Formula & Symmetry & Theory & E_f [eV per atom] \\
\hline
Rb₂LuScS₄ & P2/m & r2SCAN+D3(BJ)-ATM & -2.14 \\